{"compound": "RuWP2", "space_group": "P63/mmc", "method": "PET-OMat-S (machine-learned potential)", "c44 [GPa]": 153.5, "VRH Poisson's ratio": 0.379, "vL (polycrystal) [km s⁻¹]": 5.358, "transverse elastic wave velocity in the polycrystal [km s⁻¹]": 2.369, "θD from elastic constants [K]": 327.0}